Calculated properties

According to r2SCAN+rVV10, the reaction Zn-O + H2O → Zn-OH + H-O of one molecule with one Zn-O bond in Zn₂SiO₄ with an amorphous structure (at one 1.9 Å bond picked as typical, with the attacked Zn bonded to 4 O, and the leaving O to 1 Si and 2 Zn at angles of 113° and 119° to the bond, in the product) (remark: a learned potential made the glass; other bonds change too; the attacked bond doesn't fully break) has a QTAIM charge of the attacked Zn center of 1.34 e, a QTAIM charge of the leaving O atom of -1.48 e, a Bader charge of the molecule-derived O of -1.25 e and a net Bader charge on the transferring H of 0.66 e.